Computed values

| compound | symmetry | system | functional | remark | result |
|---|---|---|---|---|---|
| Mg2Cd3Se3Te2 | R3m | -2.4% uniaxial strain along [0001] | r2SCAN | - | average volume per atom 30 Å3/atom |
| SrPtAl2 | R3m | - | PBEsol | - | bulk modulus 67 GPa |
| Al3PAs2 | P3m1 | - | LDA | - | reciprocal of the direction-averaged inverse hole effective mass 0.278 m_e; G_VRH 43.10 GPa; E_VRH 109.7 GPa; elastic stiffness constant C11 146.4 GPa; elastic stiffness constant C12 52.02 GPa |
| SrO3 | Aea2 | - | r2SCAN | - | a-axis length 5.868 angstrom; unit-cell parameter b 6.529 angstrom; unit-cell parameter c 5.952 angstrom; density ρ 3.951 g/cm^3; mean nearest-neighbour distance 1.716 angstrom; minimum distance from O to its nearest neighbors 1.450 angstrom |
| VTa2NbC4 | P4/mmm | - | r2SCAN+rVV10 | - | mean density of states in a window of roughly ±0.2 eV centred on E_F 0.428 states/eV per atom |
| CaCdGe | P4/nmm | cell parameters taken from CaMgGe | LDA | - | mean density of states in a window of roughly ±0.2 eV centred on E_F 0.225 states/eV per atom |
| Al2CS | P-4m2 | [001], [110] shear strain component = +2.25% | PET-OMat-S (machine-learned potential) | - | E(ε) − E(0) 1.935 meV per atom; shear stress τ 1.745 GPa |
| LaLuAg2Cu2Zn6 | Imm2 | - | PET-MAD-S 1.6 (machine-learned potential) | - | G_VRH 37.28 GPa; E_VRH 98.00 GPa; highest zone-center phonon frequency of the computed cell 231.3 cm-1; energy relative to the composition-weighted average of LaAgCuZn3 and LuAgCuZn3 in their P-6m2 forms 5.767 meV per atom; Poisson's ratio from the Hill-averaged bulk and shear moduli 0.314; polycrystalline longitudinal elastic wave velocity v_l 4.021 km s⁻¹ |
| MnPd5P | P4/mmm | - | r2SCAN | - | lowest q = 0 optical phonon frequency ν_opt (minus sign if imaginary) 85.41 cm-1 |
| Nb2Pt | I4/mcm | - | HSE06 | - | E_f -0.5 eV/atom |
| LaCu4In | F-43m | +1% isotropic strain within the (001) plane | PBEsol | without LO-TO splitting | top zone-centre optical mode 223 cm-1 |
| Nb3CoAl3Ge2 | P-62m | - | PBEsol | - | lowest q = 0 optical phonon frequency ν_opt (minus sign if imaginary) 132.0 cm-1; ρ_ph(300 K) in the ab plane 70.57 μΩ cm; c-axis resistivity due to electron-phonon scattering at 300 K 37.82 μΩ cm; total EPC strength λ 0.239; mean free path l_e of conduction electrons at 300 K 6.799 nm |